Simulation summary

| formula | system | functional | result |
|---|---|---|---|
| reactant adduct in the vapor-phase protolysis step Ta(OH)F4 + H2O → Ta(OH)2F3 + HF | multiplicity = 1 | ωB97X-D3(BJ) | r(Ta–F) of the scissile bond 1.90 Å; tantalum-fluorine bond order from Mayer analysis for the bond that the reaction breaks 0.97; r(H–O) of the scissile bond 0.97 Å; hydrogen-oxygen bond order from Mayer analysis for the bond that the reaction breaks 0.96; Ta-O bond distance (bond that forms during the reaction) 2.29 Å; Mayer bond order of the Ta–O bond formed in the reaction 0.35 |
| protolytic elimination of HF from Ta(CH3O)3F2 + CH3OH to form Ta(CH3O)4F in the gas phase | - | ωB97X-D3(BJ) | length of the first reactant's tantalum–fluorine bond undergoing reaction 1.93 Å; Mayer bond order (MBO) of the reactive Ta–F bond in the first reactant 0.88; q_Hirshfeld(Ta) in the first reactant 0.90 e; length of the hydrogen–oxygen bond that reacts in the second reactant 0.96 Å; H-O Mayer BO (reacting bond, reactant 2) 0.98 |